Computed values

Calculations on hexagonal CsRb$_{14}$Tl$_{27}$ in P$\bar{6}$2m, No. 189 with DFT (r2SCAN) yield an electron occupation of the 5p subshell per cesium atom of 5.9, a normalized first moment of the occupied Cs 5p projected density of states about E$_F$ of -10.56 eV, an electron occupation of the 4p subshell per rubidium atom of 6.0, a normalized first moment of the occupied Rb 4p projected density of states about E$_F$ of -13.23 eV, an electron occupation of the 6s subshell per thallium atom of 1.5 and a normalized first moment of the occupied Tl 6s projected density of states about E$_F$ of -6.04 eV. Calculations on ferrosilite (ferrous metasilicate) in Pbca, No. 61 with r²SCAN+U yield an electron occupation of the 3d subshell per iron atom of 6.2, a DOS-weighted average of E − E$_{VBM}$ over occupied Fe 3d states of -3.53 eV, an electron occupation of the 3p subshell per silicon atom of 0.9, a DOS-weighted average of E − E$_{VBM}$ over occupied Si 3p states of -6.74 eV, an electron occupation of the 2p subshell per oxygen atom of 5.2 and a DOS-weighted average of E − E$_{VBM}$ over occupied O 2p states of -5.02 eV. With r²SCAN+rVV10, we obtain for rhombohedral Ag$_6$AsCl$_{12}$ in R$\bar{3}$, No. 148 an electron occupation of the 4d subshell per silver atom of 9.7, a normalized first moment of the occupied Ag 4d projected density of states about E$_F$ of -2.82 eV, an electron occupation of the 4s subshell per arsenic atom of 1.9, a normalized first moment of the occupied As 4s projected density of states about E$_F$ of -9.65 eV, an electron occupation of the 4p subshell per arsenic atom of 2.2 and an electron occupation of the 3p subshell per chlorine atom of 5.5. With r²SCAN+U, we obtain for 8H hexagonal perovskite Ba$_2$CrTaO$_6$ an electron occupation of the 5p subshell per barium atom of 5.9, a DOS-weighted average of E − E$_{VBM}$ over occupied Ba 5p states of -11.24 eV, an electron occupation of the 3d subshell per chromium atom of 4.1, a DOS-weighted average of E − E$_{VBM}$ over occupied Cr 3d states of -2.03 eV, an electron occupation of the 5d subshell per tantalum atom of 2.4 and a DOS-weighted average of E − E$_{VBM}$ over occupied Ta 5d states of -4.58 eV. Calculations on rhombohedral Ba$_8$SbP$_3$Br$_4$ in R$\bar{3}$m, No. 166 with r²SCAN+rVV10 yield an electron occupation of the 5p subshell per barium atom of 6.0, a DOS-weighted average of E − E$_{VBM}$ over occupied Ba 5p states of -12.99 eV, an electron occupation of the 5s subshell per antimony atom of 1.8, a DOS-weighted average of E − E$_{VBM}$ over occupied Sb 5s states of -7.19 eV, an electron occupation of the 5p subshell per antimony atom of 5.0 and a DOS-weighted average of E − E$_{VBM}$ over occupied Sb 5p states of -0.36 eV. With DFT (r2SCAN), we obtain for rhombohedral YNiCuAl in R3m, No. 160 an electron occupation of the 3p subshell per aluminum atom of 2.6 and a normalized first moment of the occupied Al 3p projected density of states about E$_F$ of -2.89 eV. With r²SCAN+U+rVV10, we obtain for trigonal CsBaMn$_2$I$_8$ in P$\bar{3}$, No. 147 an electron occupation of the 5p subshell per iodine atom of 5.5 and a normalized first moment of the occupied I 5p projected density of states about E$_F$ of -1.39 eV. With DFT (r2SCAN), we obtain for La3RhSn3Ge2 in P-62m an electron occupation of the 5s subshell per tin atom of 1.4, a normalized first moment of the occupied Sn 5s projected density of states about E$_F$ of -7.56 eV, an electron occupation of the 5p subshell per tin atom of 2.5, a normalized first moment of the occupied Sn 5p projected density of states about E$_F$ of -3.11 eV, an electron occupation of the 4s subshell per germanium atom of 1.4 and a normalized first moment of the occupied Ge 4s projected density of states about E$_F$ of -8.37 eV. With DFT (r2SCAN), we obtain for orthorhombic BaIrAl$_4$ in Pmma, No. 51 an electron occupation of the 5p subshell per barium atom of 5.9, a normalized first moment of the occupied Ba 5p projected density of states about E$_F$ of -13.49 eV, an electron occupation of the 5d subshell per iridium atom of 8.2, a normalized first moment of the occupied Ir 5d projected density of states about E$_F$ of -3.39 eV, an electron occupation of the 3p subshell per aluminum atom of 2.3 and a normalized first moment of the occupied Al 3p projected density of states about E$_F$ of -3.17 eV. With DFT (r2SCAN), we obtain for Ca2Pt2Cu in Immm an electron occupation of the 5d subshell per platinum atom of 9.4, a normalized first moment of the occupied Pt 5d projected density of states about E$_F$ of -3.15 eV, an electron occupation of the 3d subshell per copper atom of 9.8 and a normalized first moment of the occupied Cu 3d projected density of states about E$_F$ of -2.65 eV. With r²SCAN+rVV10, we obtain for triclinic C$_{12}$H$_8$O$_3$S in P$\bar{1}$, No. 2 an electron occupation of the 3p subshell per sulfur atom of 1.7 and a DOS-weighted average of E − E$_{VBM}$ over occupied S 3p states of -7.19 eV. Calculations on orthorhombic BaPtInSn$_2$ in Imm2, No. 44 with DFT (r2SCAN) yield an electron occupation of the 5p subshell per indium atom of 2.2, a normalized first moment of the occupied In 5p projected density of states about E$_F$ of -3.09 eV, an electron occupation of the 5s subshell per tin atom of 1.5, a normalized first moment of the occupied Sn 5s projected density of states about E$_F$ of -7.22 eV, an electron occupation of the 5p subshell per tin atom of 2.8 and a normalized first moment of the occupied Sn 5p projected density of states about E$_F$ of -2.80 eV.